Calculated properties

DFT-r2SCAN run on amorphous indium zinc oxide with an atomic In:Zn ratio of 1:3, Zn atom (bonded to 4 O; 3.82 Å from the defect) at interstitial H (charge +1; as a hydroxyl; nearest metals Zn at 2.4 Å, In at 2.5 Å, Zn at 2.5 Å, In at 2.6 Å and Zn at 3.0 Å) (remark: not checked against measurements; a learned potential made the glass; without the cell's charged background, about 0.2 eV higher per unit of positive charge; with the core hole its sign may differ) finished: initial-state Zn 1s core-level binding energy shift relative to the Zn average in the defect-free film = 0.10 eV, initial-state contribution to the Zn 1s binding energy shift, referenced to the same atom with no defect present = 0.06 eV
r2SCAN+rVV10 run on α-cristobalite SiO2(101) with 4.9 Q3 silanols (single Si-OH) per nm², reaction O-SiHCl2* + O3 → O-SiCl2(OOOH)* (oxidant's insertion; following O-H* + SiHCl3 → O-SiHCl2* + HCl; the grafted Si is bonded to one O of the surface), periodic surface cell, 1.63 nm² finished: zero-point energy correction to the activation energy from the adsorbed state = -0.08 eV, ZPE correction to the apparent activation barrier, measured from the separated reactants = -0.05 eV, ΔZPE_ads before reaction = 0.03 eV, ΔZPE of reaction (separated reactants → product) = 0.17 eV
DFT-HSE06 run on fluorine incorporated in place of oxygen in an amorphous Ga-Zn-O network (Ga-to-Zn ratio of 5 to 1), on a fourfold-coordinated O site with Ga (1.90, 1.92 Å) and Zn (2.01, 2.12 Å) neighbors in the defect-free host (remark: a learned potential made the glass; not checked against measurements; one site in one model; includes a lasting rearrangement of the glass) finished: Fermi level, counted upwards from the conduction band minimum, at which the ion takes two electrons and parts into a neutral O vacancy and a distant ion (charge +1) = 0.37 eV
DFT-r2SCAN run on threefold-coordinated Ge atom bonded to two Ge and one O, close to the HfO2/Ge(001) interface, 0.4 Å into the Ge from interface 2, the lower (001) face of Ge against HfO2, total charge 0, reaction: Ge-H + H2O → Ge-OH + H2 (remark: one path at one site in one model; an end point may not be fully relaxed; may include a change elsewhere in the stack; the climb out of an intermediate well exceeds this barrier; more than one step, with one saddle converged; not checked against measurements) finished: reverse activation energy = 0.38 eV